First-principles data

Crystal	System	Method	Remark	Initial-state energy (molecule next to the bond) referenced to the free gas and the bare glass [eV]
BPSG with an atomic ratio B:P:Si = 3:2:14 (modeled as Si28B6P4O75)	reaction P-O + HBr → P-Br + H-O of one molecule with one P-O bond, single representative site, bond length 1.56 Å, bond angle 143° at the leaving O, nearest neighbors 4 O for the attacked P and 1 P and 1 Si for the leaving O	r2SCAN+rVV10	not checked against measurements; the glass is a bond-switching model; includes a lasting rearrangement of the glass	-0.42
SiOCN (amorphous, 11 at% H, model formula Si40O40N18C10H14)	reaction Si-C + CH3OH → Si-OCH3 + H-C of one molecule with one Si-C bond, at one 1.98 Å Si–C bond chosen for both a low-energy transition state and a low-energy product, with the attacked Si bonded to 2 O, 1 N and 1 C and the leaving C bonded to 2 H and 2 Si at 97°, 109° and 140° to the bond	r2SCAN+rVV10	not checked against measurements; the glass is a bond-switching model	0.26